Computed values

Sc$_{2}$GeSe$_{4}$ (R3m, #160), neutral vacant Sc site (site 1 of 2), 28-atom cell, from the pure elements by r2SCAN+D3(BJ)-ATM (remark: doubtful: it includes the strain energy of another functional's geometry) → formation energy 6.16 eV
(110)-oriented TiVMoCo surface (P4mm, #99), 8.5 Å film by DFT-r2SCAN → surface formation energy 2.42 J/m²
(11$\bar{2}$0)-oriented V$_{2}$IrC surface (P6$_{3}$/mmc, #194), 4.2 Å film by vdW-DF-C09 → work function 4.15 eV
HfCuSn (I4/mmm, #139), Bi substitutional on Sn, 1 in 10 by MACE-MPA-0 (machine-learned potential) → substitutional energy 0.65 eV